Computed values

Crystal; Functional; Remark; Relative stability of substitutional Co (energy above the lowest-energy Co state there) [eV]; Substitutional cobalt–copper vacancy pair energy relative to the most stable cobalt state there [eV]; Energy difference between the Co interstitial or interstitialcy and the most stable state of Co there [eV]
boundary diffusion of Co in fcc Cu along the Σ11 (113)[1-10] symmetric tilt boundary; RPBE; the same calculation in r2SCAN missed its lab check; 0.00; 0.86; 1.75